Calculated properties

compound, space group, case, theory, remark, theoretical energy of the lowest unoccupied state relative to the highest occupied state [eV]
Hg4Zn2Se3Te3, Pm, "S substituting for Se (site 1 of 3), 1 in 6", B3PW91, -, 0.197
2H-WS2, P63/mmc, "substitutional Zn impurity at the W site (Zn_W), substituted fraction x = 1/8", TASK, "doubtful: the moment doesn't fit the electron count, so bands are partly filled on this k-mesh", 0.000
Hg8SeTe7, P-42m, "substitutional Bi impurity at the Te site (Bi_Te) (site 2 of 4), substituted fraction x = 1/14", DFT (PBEsol), -, 0.000
Cu3PSe4, Pmn21, "C substituting for Se (site 2 of 3), 1 in 16", DFT (PBEsol), -, 0.000